Calculated properties

| Crystal | Symmetry | System | Theory | Formation energy [eV/atom] |
|---|---|---|---|---|
| monoclinic Hf3SSe3Te2 | Cm, monoclinic | freestanding sheet, 1 layer | PBE+D3(BJ) | -1.1 |
| monoclinic GeSiN2O | Cm, monoclinic | - | MACE-MPA-0+D3(BJ) (machine-learned potential) | -1.2 |